Calculated properties

CsScS2 in C2/c by DFT (r2SCAN) => D_calc 3.08 g/cm3, E_compound − E_competing phases 57 meV atom⁻¹, cohesive energy 4.57 eV/atom
TaSiTe in P4/nmm by DFT (r2SCAN) => E_f -0.42 eV/atom
Be2GeSiAs4 in Pc by hybrid DFT (HSE06) => calculated band-gap energy 1.06 eV
MgTiTeO6 in P312 by hybrid DFT (HSE06) => calculated direct gap E_g^dir 4.18 eV, calculated fundamental gap including spin–orbit effects 4.12 eV
EuAg3MgIr3(SO4)8 in C2/m by DFT (r2SCAN) (remark: the magnetic order is undecided) => largest atom-resolved magnetic moment 6.74 μB, μ_0M 0.14 T, ferromagnetic stabilization energy relative to the lowest competing magnetic order 0.0 meV per magnetic atom
BaSr2Sc6Zr6Sb6S3 in Immm by DFT-PBEsol => net magnetization 0.00 μB per atom
La3ZnO6 in Cmc2_1 by DFT (r2SCAN) => largest atom-resolved magnetic moment 0.46 μB, μ_0M 0.07 T, modulus of the electron spin polarization P(E_F) 96 %, ferromagnetic stabilization energy relative to the lowest competing magnetic order 4 meV per magnetic atom
Be3WN4 in I-42m by r2SCAN+rVV10 => volume per atom 8.9 A^3/atom